Calculated properties

1. Sn3GeSi12 (Cm), gallium replacing tin (Ga(Sn)) (next to 3 Si and 1 Sn), 1-in-9 replacement: DFT-PBEsol (remark: doubtful: the average over energy may be far from the value at the Fermi level itself, and can even change the other way) density of states within about 0.4 eV of the Fermi energy 0.099 states/eV per atom
2. AuInSn (F-43m): DFT-r2SCAN (remark: doubtful) density of states within about 0.4 eV of the Fermi energy 0.298 states/eV per atom
3. WTi5C4Si2 (P3m1): DFT-HSE06 density of states within about 0.4 eV of the Fermi energy 0.230 states/eV per atom
4. RuCoGa2 intermetallic (Fm-3m), neutral gallium monovacancy (V(Ga)), supercell size: 32 atoms: r²SCAN+rVV10 density of states within about 0.4 eV of the Fermi energy 0.768 states/eV per atom